Calculated properties

According to binary-encounter-Bethe (BEB) theory on G0W0 levels//ωB97X-D3(BJ), gaseous MoCl2 (name: molybdenum dichloride) (remark: not checked against measurements) has a total electron-impact ionization cross section Q_ion(10 eV) of 0.154 Å², a total electron-impact ionization cross section Q_ion(12 eV) of 0.696 Å², a total electron-impact ionization cross section Q_ion(15 eV) of 2.79 Å², a total electron-impact ionization cross section Q_ion(20 eV) of 5.96 Å², a total electron-impact ionization cross section Q_ion(30 eV) of 9.73 Å² and a total electron-impact ionization cross section Q_ion(50 eV) of 12.4 Å².
At the LC-ωPBE-D3(BJ)/SMD//B3LYP-D4 with no outer waters and a literature proton hydration energy level, the aqueous equilibrium [Pd(C2O4)(H2O)2] ⇌ [Pd(C2O4)(OH)(H2O)]⁻ + H⁺ (ligand, in any protonation state: oxalate) (remark: the same calculation in ωB97M-V/SMD missed its lab check; the method's mean absolute error on like measurements is 4.1 log units) shows a −log₁₀ K_a (T = 25 °C) of 7.0.
At the HSE06 hybrid DFT level, a complex of substitutional Al on the Y site and substitutional Hf on the Y site in bixbyite yttrium oxide (charge 0, spin 1/2, on the Y site with 6 O at a mean 2.28 Å and the Y site with 6 O at a mean 2.28 Å, about C1 symmetry, nucleus: Y with 6 O at 2.24 to 2.52 Å, with the most spin) shows a Voronoi spin population of the atom of 0.204 electrons, a PAW-sphere s spin population of the atom of 0.014 electrons, a site-projected net spin of p character (PAW sphere) of 0.021 electrons, a d-orbital spin population in the atom's PAW sphere of 0.106 electrons and an atomic f spin population ρ_f (PAW sphere) of 0.003 electrons.
At the rev-vdW-DF2 level, Hf(MeCp)(CH3) adsorbed on Si-terminated HfSi(210) (axes b < c < a) shows a closest Hf(ads)–Si(surf) contact of 2.56 Å, a nearest-neighbour distance from adsorbate Hf to surface Hf of 3.08 Å, a closest C(ads)–Hf(surf) contact of 2.51 Å, a closest H(ads)–Hf(surf) contact of 2.24 Å, a r_max(Hf–C), adsorbate-internal bonds of 2.52 Å and a longest C-C bond length in the adsorbate of 1.50 Å.
At the r²SCAN+rVV10 level, the ligand transfer F* + SiHCl(CH3)2 → H* + SiFCl(CH3)2, which hands H to a top Al atom (originally bonded to 5 F) on α-AlF3(01-12) at its fivefold site (1.92 nm² cell) shows a bond distance of the new H–Al bond in the final state of 1.65 Å.
At the r²SCAN+rVV10//rev-vdW-DF2 level, Pt(CH3)2(CO)2 adsorbed on Si-terminated PtSi(011) (axes b < a < c) precovered with 3.8 N(CH3)2 per nm² (1.58 nm² cell) (remark: the same calculation in rev-vdW-DF2 missed its lab check on clean surfaces) shows a surface binding energy of the adsorbate, E_b (negative if bound) of -1.20 eV.
According to G0W0@ωB97X-D3(BJ)//ωB97X-D3(BJ), gaseous Se(NEtMe)2 (name: bis(ethylmethylamido)selenium) (remark: not checked against measurements) has a binding energy of the occupied level numbered 18 from the HOMO, degenerate sets counted once of 21.0 eV, a binding energy of the occupied level numbered 19 from the HOMO, degenerate sets counted once of 21.7 eV, a binding energy of the occupied level numbered 20 from the HOMO, degenerate sets counted once of 22.6 eV, a binding energy of the occupied level numbered 21 from the HOMO, degenerate sets counted once of 24.0 eV, a binding energy of the occupied level numbered 22 from the HOMO, degenerate sets counted once of 27.6 eV and a binding energy of the occupied level numbered 23 from the HOMO, degenerate sets counted once of 28.3 eV.
At the harmonic transition-state theory on rev-vdW-DF2 level, the reaction MoF6* → MoF5* + F* on Si-terminated Mo3Si(110) precovered with 7.4 Cl per nm² (1.35 nm² cell) (remark: this method missed its lab check on clean surfaces' barriers; the layer rearranges into a higher form than its reference, and a lower one may exist; may be too fast, as any rise to the separated fragments isn't counted) shows a 200 °C forward rate constant, log10(k/s⁻¹) of 10.7, a 300 °C forward rate constant, log10(k/s⁻¹) of 11.0 and a 400 °C forward rate constant, log10(k/s⁻¹) of 11.2.
According to r2SCAN meta-GGA, an In atom (with a share of the trapped electrons; neighbours O at 2.10, 2.14 and 2.22 Å; nearest metal In at 2.98 Å; 3.08 Å from the defect) at interstitial H (charge -1; as a hydroxyl; nearest metals In at 2.6 Å, In at 2.6 Å, In at 2.6 Å, Ga at 2.7 Å and Zn at 2.9 Å) in amorphous In-Ga-Zn oxide (In:Ga:Zn = 5:1:6) (remark: a learned potential made the glass; it may ionize in a larger cell; metals trap two of the electrons, and in HSE06 such forms are almost never as stable as charge +1; includes a lasting rearrangement of the glass) has a n_s(defect) − n_s(no defect) within the same atom's sphere of 0.17.
According to LAK on r²SCAN geometries, a Ga atom (bonded to 4 O; 3.76 Å from the defect) at an O vacancy (charge +2; the missing O was bonded to 3 Ga; nearest metals Ga at 2.2 Å, Ga at 2.6 Å, Ga at 2.6 Å, Ga at 3.1 Å and Ga at 3.2 Å) in amorphous indium-gallium oxide (1:2 In:Ga) (remark: such values missed their lab check; a learned potential made the glass; includes a lasting rearrangement of the glass) has a quadrupole interaction constant C_Q of the ⁷¹Ga nucleus of -10.0 MHz.
According to HSE06 ΔSCF on r²SCAN+rVV10 geometries, a Cl atom (in Cl3Zr; bonded to Zr; accepting an H bond from O; one of 3 alike) of the adsorbed product of the step O-H* + ZrCl4 → O-ZrCl3* + HCl on ZnO(10-10) (wurtzite), hydroxylated, with 3.0 terminal OH/nm², 3.0 bridging OH/nm² and 3.0 H2O/nm² (coverage 0.75 per nm²) (remark: not checked against measurements; the product may have lower forms) has a Cl 2p3/2 core-electron binding energy shift (ΔCEBE) relative to Cl bound to Zr in an isolated ZrCl4 molecule of -2.93 eV.
According to harmonic transition-state theory on rev-vdW-DF2, the reaction SiCl2F2* → SiClF2* + Cl* on Co/Si-terminated CoSi2(110) (remark: this method missed its lab check on barriers) has a 200 °C forward rate constant, log10(k/s⁻¹) of 6.1, a 300 °C forward rate constant, log10(k/s⁻¹) of 7.1, a 400 °C forward rate constant, log10(k/s⁻¹) of 7.8, a lg(k_rev/s⁻¹) at 300 °C, site-normalised, unit coverages of 0.1 and a base-10 logarithm of the reactive sticking coefficient at 300 °C of -6.3.
At the PBEsol ΔSCF on HSE06 geometries level, a Ge atom (bonded to 4 Si at 2.39 to 2.53 Å; 2.3 Å from the defect's centre; 0.5 Å into the Si0.75Ge0.25 from the interface) at a Ge vacancy (charge 0; 2.1 Å into the Si0.75Ge0.25 from the interface) in a stack of SiO2 on strained Si0.75Ge0.25(001) lattice-matched in plane to Si (remark: atoms' shifts narrowly missed their lab check; one small model of the interface; the alloy is an ordered stand-in) shows a XPS binding-energy shift of Ge 2p from the same atom's defect-free value of -0.19 eV, a Ge 2p initial-state shift referenced to the same atom without the defect of -0.20 eV and a final-state contribution to the Ge 2p core-level shift relative to the same atom without the defect of 0.01 eV.
According to optB88-vdW//rev-vdW-DF2, adsorbed CN on Al/Cu-terminated η2-CuAl(001), axes b < c < a (1.23 nm² cell) (remark: not checked against measurements) has an average formation energy per adsorbate at a coverage of 0.8 nm⁻², relative to gas-phase CH4, NH3 and H2 of 1.67 eV and an average formation energy per adsorbate at a coverage of 4.1 nm⁻², relative to gas-phase CH4, NH3 and H2 of 1.79 eV.
According to r²SCAN with HSE06 band edges, substitutional Ru on the Dy site in cubic dysprosium oxide (on the 8a site with 6 O neighbours at a mean 2.28 Å) (remark: a further charge may be stable) has a lowest stable defect charge state of -3 e.
According to r2SCAN meta-GGA, Sb diffusion via vacancies in dinickel silicide (Ni2Si) (space group Pnma, No. 62) (starting from Sb on Ni's site and a vacancy of Ni, whose lowest pair has Sb moved to Si's site, axes b < a < c) has a net Bader charge of the Sb atom in the transition state of 0.14 e, a magnetic moment of Sb at the transition state of 0 μB, a relaxation volume at the saddle point of 14.3 Å^3, a d_min(Sb-Ni) at the TS of 2.50 Å and a d_min(Sb-Si) at the TS of 2.59 Å.
According to r²SCAN with semicore states, a Ga atom (bonded to 5 O at 1.89 to 1.99 Å) in amorphous Ga2O3 (a-Ga2O3) (defect-free, quenched sample 7) (remark: such values missed their lab check; a learned potential made the glass) has a quadrupole interaction constant C_Q of the ⁷¹Ga nucleus of 21.4 MHz.
At the r2SCAN meta-GGA level, Ag at the Σ7 (0001) twist grain boundary in hcp Ru (one solute atom per 1.33 nm²) (remark: not checked against measurements) shows a ΔE_seg,FS from substitutional bulk Ru, solute in as-cleaved position, negative if bound of -1.77 eV.
At the r²SCAN on a learned potential's geometries level, one oxygen atom introduced into the amorphous Ti60Ni40 structure (mean over cells) (remark: a learned potential made the glass) shows a mean hop length along the easiest spanning path of 1.5 Å.
At the ωB97X-D3(BJ) level, the entrance-channel complex of the gas-phase W(OH)Br4 + H2O → W(OH)2Br3 + HBr protolysis (doublet) shows a W–Br separation for the bond that undergoes scission in the reaction of 2.47 Å, a tungsten-bromine bond order from Mayer analysis for the bond that the reaction breaks of 1.02, a H–O separation for the bond that undergoes scission in the reaction of 0.97 Å, a hydrogen-oxygen bond order from Mayer analysis for the bond that the reaction breaks of 0.93, a W-O internuclear distance for the bond formed in going from reactants to products of 2.25 Å and a Mayer bond order of the W–O bond formed in the reaction of 0.43.
According to rev-vdW-DF2, the reaction Al(CH3CH(CH2)CH3)* → Al* + CH3CH(CH2)CH3* on Al-terminated D023-ZrAl3(110) (remark: this method missed its lab check) has an activation energy from the adsorbed reactant of 0.84 eV.
According to HSE06 ΔSCF on r²SCAN+rVV10 geometries, an O atom (in MoO2; bonded to Mo, and to Hf of the surface) of the adsorbed product of the step O-H* + O-MoO2Cl* → (O)2MoO2* + HCl (earlier: MoO2Cl2 binds at O-H and loses Cl as HCl) on hydroxylated monoclinic HfO2(001), with 7.6 bridging OH per nm² (coverage 0.95 per nm²) (remark: not checked against measurements; the product may have lower forms) has an O 1s core-electron binding energy shift (ΔCEBE) relative to O bound to Mo in an isolated MoO2Cl2 molecule of -2.77 eV.
At the ωB97M-V//ωB97X-D3(BJ) level, the gas-phase reaction Ru(C2H5)Cp(CO)2 + Si(NH2)(OSiH3)3 → Ru(NH2)Cp(CO)2 + Si(OSiH3)3(CH2CH3) (second reactant: a molecular model of an amino group on oxide; surface modeled: silicon oxynitride) shows an Eckart tunnelling correction κ for the highest-energy TS at 100 °C of 1, an Eckart tunnelling correction κ for the highest-energy TS at 200 °C of 1, an Eckart tunnelling correction κ for the highest-energy TS at 300 °C of 1 and an Eckart tunnelling correction κ for the highest-energy TS at 400 °C of 1.
According to r²SCAN on r²SCAN+rVV10 geometries, Re-doped 2H-MoS2 (P63/mmc) with 3.12% of Mo sites substituted (5.8×10²⁰ cm⁻³) (bulk layered crystal, periodic array of neutral dopants, at the undoped r2SCAN+rVV10 lattice, no spin-orbit coupling) (remark: the same calculation in HSE06 missed its lab check; the sampled k-points may miss some valleys) has a Drude effective mass of the pure host with as many conduction electrons on a homogeneous positive background of 0.699 m_0 and an unscreened plasma frequency of the undoped host with the same number of electrons in a jellium background of 1.07 eV.
According to HSE06 hybrid DFT, an O_3≡Si• defect near the SiO2/Si(111) interface (model 2) (1.2 Å into the amorphous SiO2 from interface 1, total charge 0, reaction: Si• + H2 → Si-H + H) (remark: one path at one site in one model; this method missed its lab check) has a forward activation energy of 0.44 eV, a reverse activation energy of 0.15 eV and an energy change of the reaction (products minus reactants) of 0.29 eV.
At the r2SCAN meta-GGA level, niobium disilicide (NbSi2) (space group P6222, No. 180) (C40 structure, in tension along [2-1-10], other stresses relaxed) (remark: this method missed its lab check) shows an ideal tensile strength (first maximum of the true stress) of 29.0 GPa and an ideal strength to Young's modulus ratio of 0.084.
According to DFT (PBEsol), polar Pca2₁ Hf0.25Zr0.75O2 containing Al on 6.25% of cation sites together with compensating O-site vacancies on 1.56% of O sites (stress-free, one quasi-random Zr23Hf7Al2O63 cell, uniform polarization reversal through the tetragonal structure) (remark: the same calculation in r2SCAN+rVV10 missed its lab check; real films switch at far lower fields) has an ideal coercive field from the steepest point of the switching energy profile, forward of 7.2 MV/cm and an E_c,int from the path's maximum slope, backward direction of 3.6 MV/cm.
According to ωB97M-V without VV10//ωB97X-D3(BJ), gaseous In(OH)(Me-amd)2 (name: bis(N,N'-dimethylacetamidinato)(hydroxo)indium) (remark: not checked against measurements) has a static isotropic electronic polarizability α_iso of 25.2 Å^3.
According to r2SCAN meta-GGA, InGaZnO4:I (R3m) at a doping concentration of 7.7×10²⁰ cm⁻³ (1.56% of O replaced) (crystal with Ga and Zn in separate layers, periodic array of neutral dopants, site beside 1 Ga and 3 Zn, at the undoped r2SCAN lattice, no spin-orbit coupling) (remark: the same calculation in HSE06 missed its lab check) has a Burstein–Moss shift ΔE_BM (undoped host, rigid bands, same electron concentration) of 1.005 eV, an optical effective mass of the undoped host in the rigid-band approximation at the same electron concentration of 0.391 m_0 and an unscreened plasma frequency ħω_p (rigid-band model of the undoped host, same electron density) of 1.64 eV.
According to r²SCAN on HSE06 geometries, a complex of substitutional Ca on the Ga site and substitutional Sn on the Ga site in hexagonal gallium nitride (charge +1, spin 1/2, about C1 symmetry, nucleus: Sn with 4 N at 2.00 to 2.05 Å, part of the defect, 4.9 Å from the atom with the most spin) (remark: rough, as it's sensitive to the k-mesh; the isotropic part lacks core polarization) has an isotropic component of the tin-119 hyperfine tensor of 2.30 MHz and an anisotropic ¹¹⁹Sn hyperfine coupling constant b (A∥ = a + 2b) of -0.18 MHz.
According to HSE06+D3(BJ)//r²SCAN+rVV10, a 4-atom W cluster on monolayer WS2 (lowest form found, unreacted with the surface) (remark: the same calculation in r2SCAN+rVV10 missed its lab check; the intact adatom is only metastable; rests on an intact structure that is metastable against reacting with the surface) has an energy per atom to break the cluster up completely into isolated adatoms on the surface of 2.79 eV.
At the r2SCAN meta-GGA level, an O atom (bonded to 2 In, 1 Ga and 1 Zn; 2.88 Å from the defect) at interstitial H (charge +1; as a hydroxyl; nearest metals In at 2.5 Å, In at 2.5 Å, In at 2.7 Å, Zn at 3.0 Å and In at 3.3 Å) in non-crystalline In–Ga–Zn oxide with [In]:[Ga]:[Zn] = 2:1:2 (remark: such values missed their lab check; a learned potential made the glass) shows a NQCC C_Q for ¹⁷O of -2.62 MHz and an asymmetry η_Q of the quadrupole coupling tensor of 0.72.